Simulation summary

gaseous CoCl2(CO)3; PW6B95-D3(BJ)//ωB97X-D3(BJ); energy of the quartet relative to the doublet: 18.9 kJ/mol
•N≡Si2Al dangling bond with an added F, near the interface of Si3N4 on polar-face Al0.25Ga0.75N, 1.1 Å deep in a-Si3N4 beyond interface no. 1 (metal-polar Al0.25Ga0.75N(0001)); HISS (remark: one site in one model; a lower structure may be missing; the passivant doesn't stay bonded at the defect; the defect moves or rebonds away from this site; the same calculation in HSE06 missed its lab check); transition level above valence band of Al0.25Ga0.75N (-1/-2): 2.40 eV
c-Si, tellurium-gold pair (Te_Si–Au_Si), charge 0, spin 1/2, about Cs symmetry, nucleus: Au with 3 Si at 2.35 to 2.38 Å and 1 Te at 2.75 Å, part of the defect and with the most spin; PBEsol on HSE06 geometries (remark: transition-metal guests' couplings missed their lab check; the orbital term is left out, and may be large); isotropic ¹⁹⁷Au hyperfine coupling a: -16.3 MHz; axial ¹⁹⁷Au hyperfine coupling b (A∥ = a + 2b): 16.5 MHz
H2O2 adsorbed on Ir(111) precovered with 1.9 (MeCp) per nm², 1.61 nm² cell; rev-vdW-DF2; net Bader charge on the adsorbate: -0.08 e; work function change on adsorption: 0.13 eV; highest harmonic wavenumber of the adsorbate: 3312 cm-1
the reaction Ru(Me-amd)2(CO)2* → Ru(CH3NC(CH3)NCH2)(Me-amd)(CO)2* + H* on Ru(10-15) precovered with 5.9 CO per nm², 1.69 nm² cell, Me-amd: N,N'-dimethylacetamidinate; RPBE//rev-vdW-DF2 (remark: any barrier to entering the layer is left out); energy of the transition state relative to the gas-phase reactant: 1.43 eV
cubic AsGa, substitutional gold on the gallium site (Au_Ga), charge +1, spin 3/2, about C3v symmetry, nucleus: As with 4 Ga at 2.45 to 2.46 Å, 6.21 Å from the atom with the most spin, mean of 3 alike; r2SCAN on HSE06 geometries (remark: the ground state is unsure; rough, as it's sensitive to the k-mesh); quadrupole coupling eQVzz/h of ⁷⁵As: 16.4 MHz
the reaction Si3H8* → SiH3SiHSiH3* + H* on Si-terminated NbSi2(10-12) precovered with 7.8 CH3 per nm², 1.53 nm² cell; harmonic transition-state theory on r2SCAN+rVV10//rev-vdW-DF2 (remark: the same calculation in rev-vdW-DF2 missed its lab check on clean surfaces' barriers; the surface itself rearranges; it may split as it lands; the barrier may be too high, as the path starts above the reactants' lowest state; the layer rearranges into a higher form than its reference, and a lower one may exist; may include a further rebuilding of the surface); log10 of the forward rate constant in s⁻¹ (200 °C): -5.4; log10 of the forward rate constant in s⁻¹ (300 °C): -2.7; log10 of the forward rate constant in s⁻¹ (400 °C): -0.8
outward N diffusion step at the TiSi(210) surface terminated by Si and Ti, axes b < c < a, the most weakly bound atom of an adsorbed layer of 10.3 N atoms/nm² (10 per cell), with the others left on the surface, from its most stable site 2.15 to 4.3 Å deep to that up to 2.15 Å deep; r2SCAN+rVV10 on rescaled rev-vdW-DF2 geometries (remark: not checked against measurements; the layer reconstructs the surface, and other reconstructions may be lower); overall barrier (without zero-point energy): 1.21 eV
a-InGaZnO (In:Ga:Zn = 5:1:6), O atom (bonded to 1 Ga and 3 Zn; 3.26 Å from the defect) at interstitial H (charge -1; as a hydroxyl; nearest metals Zn at 2.5 Å, Zn at 2.6 Å, Ga at 2.7 Å, In at 2.7 Å and In at 2.8 Å); HSE06 on r2SCAN geometries (remark: such values missed their lab check; a learned potential made the glass; it may ionize in a larger cell; metals trap two of the electrons, and in HSE06 such forms are almost never as stable as charge +1; includes a lasting rearrangement of the glass); quadrupole coupling C_Q of ¹⁷O: -3.63 MHz
free-OH-terminated a-SiO2, reconstructed, then dosed with HCl at 2.8 nm⁻², recoil ejection of HCl from the surface, centre-of-mass kick of 0.7143 eV on HCl away from the surface along its normal, not covalently bonded, Cl lying 1.35 Å below the highest atom, 1.45 nm² cell, 0 K, single run; r2SCAN molecular dynamics (remark: a learned potential made the glass); gain in potential energy (at 26.8 fs): 0.04 eV; gain in potential energy (at 53.8 fs): 0.09 eV; gain in potential energy (at 83.8 fs): 0.15 eV; gain in potential energy (at 115.3 fs): 0.23 eV; gain in potential energy (at 149.8 fs): 0.31 eV; gain in potential energy (at 187.3 fs): 0.35 eV
dissociation of Al(CH3)2Cl* into Al(CH3)Cl* and CH3* on the Al-terminated RuAl(100) slab precovered by CH3 at 6.5 per nm², slab cell with a surface area of 1.07 nm²; rev-vdW-DF2 (remark: the saddle has no imaginary mode on a rigid slab; the layer rearranges into a higher form than its reference, and a lower one may exist); Al-C distance in the transition state (breaking bond): 3.66 Å; net Bader charge on the adsorbate in the transition state: -0.36 e; zero-point correction to the forward barrier: 0.00 eV
AlN(0001), with three F for every four top Al atoms, surface Al atom (bonded to 3 N, and to Cl of the adsorbate; 1.7 Å below the adsorbate-free surface's top heavy atom; one of 3 alike) beside intact adsorbed SiCl4, coverage 1.00 per nm²; r2SCAN ΔSCF on r2SCAN+rVV10 geometries (remark: its lab check passed, but had no case like this; the slab has an unscreened polarization field; the slab's own field lowers the top's lines by roughly 0.55 eV against the substrate's; at best metastable, as a reacted form is lower; a bond of the surface opens); core-level Al 2p3/2 binding-energy shift (relative to the substrate's own line): 0.51 eV; initial-state part of the Al 2p3/2 shift (relative to the substrate's own line): 0.43 eV